hydroxylated monoclinic HfO2(-111) surface bearing 2.3 terminal OH and 2.3 bridging OH per nm², reaction O-H* + SiH2(NHtBu)2 → O-SiH2(NHtBu)* + tBuNH2 (first ligand exchange), 1.31 nm² cell by RPBE//r²SCAN+rVV10 (remark: r2SCAN+rVV10 missed its lab check on barriers; the saddle may be that of another motion) -> transition-state energy relative to the separated reactants 1.27 eV, reverse barrier, largest rise from a minimum to a saddle 0.80 eV
Hf2Si2O5N2 (amorphous), reaction Si-O + HCl → Si-Cl + H-O of one molecule with one Si-O bond, at one 1.6 Å bond picked for a low transition state and for a low product, with the attacked Si bonded to 3 O and 1 N, and the leaving O to 1 Si and 1 Hf at an angle of 137° to the bond by PBE0-D3(BJ) on r²SCAN+rVV10 geometries (remark: barely checked against measurements; a learned potential made the glass; probably about 0.2 eV too low, to judge by coupled cluster on molecules; the search is unsure in glasses with a metal; the attacked bond doesn't fully break; a higher saddle may lie on the way) -> relative TS energy ΔETS (w.r.t. the gas-phase reactant and guest-free glass) 0.52 eV
a-SiCN:H (21 at.% H, Si46N32C26H28), reaction Si-N + H2 → Si-H + H-N of one molecule with one Si-N bond, at one 1.94 Å bond picked for a low transition state, with the attacked Si bonded to 2 N and 2 C, and the leaving N to 3 Si at angles of 103° and 144° to the bond by r²SCAN+rVV10 (remark: barely checked against measurements; the glass is a bond-switching model; this glass's gap and easiest reactions may be those of defects; probably about 0.2 eV too low, to judge by coupled cluster on molecules) -> relative TS energy ΔETS (w.r.t. the gas-phase reactant and guest-free glass) 1.16 eV, Ea (from the molecule's lowest state next to the bond) 0.75 eV
SiO2 (amorphous, Si:OH = 6:1, model formula Si36O75H6), reaction Si-O + H2S → Si-SH + H-O of one molecule with one Si-O bond, at one 1.61 Å bond picked for a low product, with the attacked Si bonded to 4 O, and the leaving O to 2 Si at an angle of 141° to the bond by r²SCAN+rVV10 (remark: barely checked against measurements; the glass is a bond-switching model; probably about 0.2 eV too low, to judge by coupled cluster on molecules) -> relative TS energy ΔETS (w.r.t. the gas-phase reactant and guest-free glass) 1.56 eV, Ea (from the molecule's lowest state next to the bond) 1.87 eV